First-principles data

Calculations on Ir$_4$Rh$_2$Co$_3$ [C2/m, No. 12] with r2SCAN + spin-orbit coupling yield a MAE density of 1.79 MJ/m³, a magnetocrystalline anisotropy energy of 0.44 meV per magnetic atom, a magnetocrystalline anisotropy field μ₀H_A of 6.2 T, a hardness parameter κ of 2.06 and a theoretical maximum energy product of 105 kJ/m³.
Calculations on tetragonal bismuth oxide iodide with HSE06 + spin-orbit coupling yield an undoped thermopower at 900 K with ∇T along a of -577 uV/K and a c-axis Seebeck coefficient α$_c$ (undoped, T = 900 K) of 592 uV/K.
With HSE, we obtain for a P vacancy defect in In$_2$AsP [P-4m2, No. 115] (remark: further charges may be stable) a (3+/+) thermodynamic transition level above the valence band edge of 0.14 eV, a (3+/+) thermodynamic transition level below the conduction band edge of 0.75 eV, a (+/-) thermodynamic transition level above the valence band edge of 0.83 eV and a (+/-) thermodynamic transition level below the conduction band edge of 0.05 eV.
Calculations on AuNiNb [P-6m2, No. 187] with r²SCAN yield a V$_{zz}$ at the Au nucleus of 15.1 ×10²¹ V/m², an Au-site field-gradient asymmetry parameter of 0.00, an abs(C$_Q$) for Au of 200 MHz and a position of the highest-frequency peak in the gold NQR spectrum of 100 MHz.